Simulation summary

monoclinic ordered Sn<sub>0.5</sub>Ge<sub>0.5</sub>Sb<sub>2</sub>Te<sub>4</sub> in C2/m
functional: GLLB-SC
calculated electronic band gap: 0.35 eV

PtCu4, (001) film, about 13 Å thick ({110} on the underlying cubic axes), with Ni for the outermost Cu
functional: DFT-PBE
net spin moment: 0.14 μB/atom

trigonal W<sub>2</sub>MoTaN<sub>4</sub>(11-20) surface in P3m1, t<sub>film</sub> = 5.8 Å
functional: DFT-PBE
E<sub>surf</sub>: 2.33 J/m^2

gamma-AgI
functional: WC
incompressibility: 37 GPa
lab value: bulk modulus = 24.3 GPa (cubic ZnS type, mean cation polyhedral modulus, equals crystal's by symmetry)

orthorhombic HfPtGe<sub>2</sub>(100) surface in Pmn2<sub>1</sub>, t<sub>film</sub> = 7.7 Å
functional: DFT-PBEsol
remark: doubtful: it includes the strain energy of another functional's geometry
E<sub>surf</sub>: 1.58 J/m^2

rhombohedral KPt<sub>2</sub>S<sub>3</sub> in R-3m, neutral vacant potassium site, supercell size: 24 atoms, reference: pure elements
functional: SevenNet-0 (machine-learned potential)
defect formation energy: 1.95 eV

rhombohedral ordered Cd<sub>0.5</sub>Hg<sub>0.5</sub>Se<sub>0.25</sub>Te<sub>0.75</sub> in R3m
functional: PBE+D3(BJ)
remark: doubtful: it includes the strain energy of another functional's geometry
heat of formation: -0.24 eV atom⁻¹

monoclinic PdNiSi<sub>2</sub>(001) surface in P2<sub>1</sub>/m, t<sub>film</sub> = 5.8 Å
functional: MACE-MPA-0 (machine-learned potential)
E<sub>surf</sub>: 1.49 J/m^2

orthorhombic Hf<sub>3</sub>C<sub>2</sub>N(001) surface in Immm, t<sub>film</sub> = 14.5 Å
functional: SevenNet-0 (machine-learned potential)
E<sub>surf</sub>: 3.21 J/m^2

β-Cu<sub>2</sub>HgI<sub>4</sub>(101) surface, t<sub>film</sub> = 5.6 Å
functional: DFT-PBE
conduction band minimum below the vacuum level: 4.10 eV

trigonal TaWMo in P3m1, neutral molybdenum on the tantalum site, supercell size: 27 atoms, reference: pure elements
functional: DFT-PBE
remark: doubtful
defect formation energy: 0.13 eV

LiTi2O4 in Imm2, (010) surface, 6.0 Å film
functional: r²SCAN+D3(BJ)
remark: doubtful: it includes the strain energy of another functional's geometry
E<sub>surf</sub>: 1.18 J/m^2

wurtzite CdSe(10-10) surface, t<sub>film</sub> = 11.2 Å
functional: DFT-PBE
conduction band minimum below the vacuum level: 4.46 eV
lab value: CdSe (P63mc): electron affinity = 4.95 eV (approximate value)

trigonal TlAlPAs(11-20) surface in P3m1, t<sub>film</sub> = 10.3 Å
functional: hybrid DFT (HSE06)
valence band maximum below the vacuum level: 5.25 eV

PtPdSe2S2 in P21/c
functional: DFT-PBEsol
elastic Debye temperature θ<sub>D</sub>: 208.0 K

monoclinic ordered Ga<sub>0.75</sub>Al<sub>0.25</sub>As<sub>0.75</sub>Sb<sub>0.25</sub>(010) surface in Cm, t<sub>film</sub> = 4.1 Å
functional: DFT-PBEsol
mean nearest-neighbor separation: 2.439 angstrom
film thickness measured between the outermost atomic centers: 3.064 angstrom
shortest interatomic distance: 2.410 angstrom